First-principles data

Calculations on Ti at the Σ9 (114)[1-10] symmetric tilt grain boundary in fcc Rh (substituting on the most open Rh site, one solute atom per 1.23 nm²) with r²SCAN (remark: this method missed its lab check) yield a segregation energy ΔE_seg from a bulk Rh substitutional site (negative if bound) of -0.30 eV.